crystal & case & functional & remark & result \\
\hline
bare Mo(110) & band of the C-H stretch of CH3 bonded to three Mo (the 3rd highest in wavenumber of 3 such; one mode per cell) at the reacting site after the step InMe3 → InMe2* + Me*, 1.1 nm² cell & rev-vdW-DF2 & the product may have lower forms & bond length averaged over the stretching bonds 1.136 angstrom \\
bare (10$\bar{1}$0) facet of AlN & band of the antisymmetric Al-N stretch of N bonded to three Al and Hf (mixed with the Hf-N stretch of N bonded to three Al and Hf; the highest in wavenumber of 3 such; one mode per cell) at the reacting site after the step Hf(NMe2)4 → Hf(NMe2)3* + NMe2*, cell area 0.9 nm² & HSE06-D3(BJ) & the product may have lower forms & bond length averaged over the stretching bonds 1.881 angstrom \\
hydroxylated m-HfO$_2$($\bar{1}$11) with 2.3 terminal and 2.3 bridging OH groups per nm² & band of the antisymmetric Hf-O stretch of O bonded to two Hf and Mo (one mode per cell) at the reacting site before the step O-MoF5* + H2O → O-MoF4(OH)* + HF (earlier: MoF6 binds at O-H and loses F as HF), cell area 1.3 nm² & rev-vdW-DF2 & other bonds also changed, which the equation doesn't show & bond length averaged over the stretching bonds 2.168 angstrom \\
β-Si$_3$N$_4$(0001) (NH$_2$: 6.0 nm⁻², NH: 6.0 nm⁻²) & band of the antisymmetric N-H stretch of weakly hydrogen-bonded NH2 bonded to Si (one mode per cell) at the reacting site after the step N-H* + Hf(NEtMe)4 → N-Hf(NEtMe)3* + HNEtMe, cell area 1.5 nm² & DFT-PBEsol & the product may have lower forms & bond length averaged over the stretching bonds 1.022 angstrom \\
pristine Ir(111) slab & band of the C-C stretch of CH bonded to two C and Ir (mixed with the bend of CH bonded to two C and Ir; the highest in wavenumber of 3 such; one mode per cell) at the reacting site after the step RuCp2 → Ru(C5H5)* + C5H5*, cell area 1.0 nm² & r2SCAN+rVV10 & the product may have lower forms & bond length averaged over the stretching bonds 1.458 angstrom; Cartesian IFC between the bonded atoms in the bond direction 23.8 eV/Å²; contribution of the assigned motion to the band 52 % \\
hydroxylated α-cristobalite SiO$_2$(101) (single silanols, 4.9 OH/nm²) & band of the Si-O stretch of OH bonded to Si (mixed with the bend of OH bonded to Si; motion of the slab's own bonds; 5 modes per cell) at the reacting site before the step O-SiMe3* + ZrCl4 → O-ZrCl3* + SiMe3Cl (earlier: SiMe3(NMe2) binds at O-H and loses NMe2 as HNMe2), cell area 1.6 nm² & rev-vdW-DF2 & - & bond length averaged over the stretching bonds 1.644 angstrom \\
pristine W(110) slab & band of the antisymmetric Mo-Cl stretch of Cl bonded to Mo and W (one mode per cell) at the reacting site before the step MoCl4* → MoCl3* + Cl* (earlier: MoCl5 dissociates at its bond to Cl), cell area 1.1 nm² & r2SCAN+rVV10 & - & bond length averaged over the stretching bonds 2.439 angstrom; Cartesian IFC between the bonded atoms in the bond direction 6.1 eV/Å² \\
pristine Cu(111) slab & band of the antisymmetric C-H stretch of CH3 bonded to N (2 modes per cell) at the reacting site after the step SiMe3(NMe2) → SiMe3* + NMe2*, cell area 0.9 nm² & rev-vdW-DF2 & the product may have lower forms & bond length averaged over the stretching bonds 1.109 angstrom \\
H-terminated Si(110) (apart from the reaction site) & band of the symmetric Si-Cl stretch of Cl bonded to Si (mixed with the motion of the slab's own bonds; Si-Si stretch of Si bonded to three Cl and Si; the lower in wavenumber of 2 such; one mode per cell) at the reacting site after the step SiCl4(g) → SiCl3* + Cl* (at two bonded surface atoms (bare Si and bare Si)), cell area 1.3 nm² & DFT-PBEsol & the product may have lower forms & bond length averaged over the stretching bonds 2.054 angstrom \\
clean Ge(100)-p(2×2) with buckled dimers & band of the Mo-O stretch of O bonded to Mo (one mode per cell) at the reacting site after the step MoO2Cl* → MoO2* + Cl* (earlier: MoO2Cl2 dissociates at its bond to Cl), cell area 1.3 nm² & r2SCAN+rVV10 & the product may have lower forms & bond length averaged over the stretching bonds 1.690 angstrom; Cartesian IFC between the bonded atoms in the bond direction 44.5 eV/Å² \\
MgO(111) surface carrying 13.1 bridging OH groups per nm² & band of the O-H stretch of weakly hydrogen-bonded OH bonded to Hf and three Mg (the lower in wavenumber of 2 such; one mode per cell) at the reacting site after the step O-H* + Hf(NMe2)4 → O-Hf(NMe2)3* + HNMe2, cell area 0.9 nm² & DFT-PBEsol & the product may have lower forms & bond length averaged over the stretching bonds 0.978 angstrom \\
Si$_{0.5}$Ge$_{0.5}$(100) with each dimer bearing OH at its Si end and H at its Ge end, on alternating sides from dimer to dimer along the row & band of the symmetric C-H stretch of CH3 bonded to Si (3 modes per cell) at the reacting site after the step O-H* + SiMe3(NMe2) → O-SiMe3* + HNMe2, cell area 1.2 nm² & r2SCAN+rVV10 & one random arrangement of the alloy; the product may have lower forms & bond length averaged over the stretching bonds 1.095 angstrom; Cartesian IFC between the bonded atoms in the bond direction 29.8 eV/Å² \\
adsorbate-free β-Ga$_2$O$_3$(010) surface & band of the antisymmetric N-C stretch of CH3 bonded to N (mixed with the skeletal bend at Ga bonded to N and three O; one mode per cell) at the reacting site after the step SiMe3(NMe2) → SiMe3* + NMe2*, cell area 1.4 nm² & rev-vdW-DF2 & the product may have lower forms & bond length averaged over the stretching bonds 1.494 angstrom \\
bare anatase TiO2(101) & band of the Mo-O stretch of O bonded to Mo and Ti (one mode per cell) at the reacting site after the step MoO2Cl2 → MoO2Cl* + Cl*, 1.2 nm² cell & DFT-PBEsol & the product may have lower forms & bond length averaged over the stretching bonds 1.753 angstrom \\
pristine Ru(0001) slab & band of the antisymmetric C-H stretch of CH2 bonded to N and Ru (one mode per cell) at the reacting site after the step NMe2* → MeN=CH2* + H* (earlier: NMe2 is adsorbed alone), cell area 1.0 nm² & DFT-PBEsol & the product may have lower forms & bond length averaged over the stretching bonds 1.110 angstrom \\
pristine Rh(111) slab & band of the symmetric Mo-Cl stretch of Cl bonded to Mo and Rh (mixed with the Rh-Cl stretch of Cl bonded to Mo and Rh; one mode per cell) at the reacting site after the step MoCl5 → MoCl4* + Cl*, cell area 1.0 nm² & rev-vdW-DF2 & the product may have lower forms & bond length averaged over the stretching bonds 2.383 angstrom \\
fluorinated monoclinic ZrO2(-111), with 18.0 F per nm² & band of the Zr-F stretch of F bonded to two Zr (mixed with the antisymmetric Zr-F stretch of F bonded to three Zr; the higher in wavenumber of 2 such; 8 modes per cell), cell area 1.3 nm² & DFT-PBEsol & - & bond length averaged over the stretching bonds 2.023 angstrom \\
amorphous InGaZnO4 with 6.9 OH per nm² & band of the O-H stretch of weakly hydrogen-bonded OH bonded to Ga and W (one mode per cell) at the reacting site before the step O-H* + O-WF5* → (O)2WF4* + HF (earlier: WF6 binds at O-H and loses F as HF), 1.2 nm² cell & DFT-PBEsol & one small patch, and a learned potential made the glass & bond length averaged over the stretching bonds 0.983 angstrom \\
4H-SiC(0001) surface with each topmost Si atom terminated by one OH group & band of the Si-O stretch of OH bonded to Si (the higher in wavenumber of 2 such; one mode per cell), cell area 1.0 nm² & rev-vdW-DF2 & an idealized termination & bond length averaged over the stretching bonds 1.670 angstrom \\
amorphous Si$_2$N$_2$O at surface coverages of 1.7 nm⁻² for NH$_2$, 3.4 nm⁻² for OH and 3.4 nm⁻² for NH & band of the antisymmetric Si-N stretch of NH bonded to two Si (mixed with the Si-N stretch of NH2 bonded to Si; 3 modes per cell), cell area 1.2 nm² & DFT-PBEsol & one small patch, and a learned potential made the glass & bond length averaged over the stretching bonds 1.724 angstrom \\
bare Al(111) & band of the symmetric Si-C stretch of CH3 bonded to Si (one mode per cell) at the reacting site after the step SiMe3(NMe2) → SiMe3* + NMe2*, 1.1 nm² cell & DFT-PBEsol & the product may have lower forms & bond length averaged over the stretching bonds 1.888 angstrom \\